{"compound": "TaW2N3", "space_group": "P4/mmm", "method": "MACE-MPA-0 (machine-learned potential)", "lowest optical phonon at the zone centre (negative if imaginary) [cm⁻¹]": -56.21}
{"compound": "tetragonal Ca₂RuGaN", "space_group": "P4/mmm, #123", "method": "HSE", "lowest optical phonon at the zone centre (negative if imaginary) [cm⁻¹]": -29.22}
{"compound": "rhombohedral AlBN₂", "space_group": "R3m, #160", "system": "at 5 GPa", "method": "GGA-PBEsol", "lowest optical phonon at the zone centre (negative if imaginary) [cm⁻¹]": 149.4, "mean lattice thermal conductivity at 300 K [W/(m K)]": 61.02, "lattice thermal conductivity across the c axis at 300 K [W/(m K)]": 70.05, "mean lattice thermal conductivity at 300 K with a single isotope of each element [W/(m K)]": 62.28}
{"compound": "orthorhombic ordered NaIn₀.₅Ga₀.₅H₂", "space_group": "Amm2, #38", "system": "ε = +2.4% along [001], all other strain components zero", "method": "GGA-PBEsol", "lowest optical phonon at the zone centre (negative if imaginary) [cm⁻¹]": -32.36}